Calculated properties

Ti2Si2O7 (space group C2/m)
functional: r²SCAN+U
electron density of states mass: 7.6 m_e
effective density of conduction states at 300 K: 5.2e+20 per cm³
distance to the next conduction band of its spin: 0.06 eV
hole mass: 19 m_e
hole density of states mass: 22 m_e
effective density of valence states at 300 K: 2.5e+21 per cm³

Ag2ZrCl6 (space group R-3)
functional: r²SCAN+rVV10
electron density of states mass: 6.4 m_e
effective density of conduction states at 300 K: 4.1e+20 per cm³
distance to the next conduction band: 0.09 eV
hole mass: 3.9 m_e
hole density of states mass: 9.8 m_e
effective density of valence states at 300 K: 7.6e+20 per cm³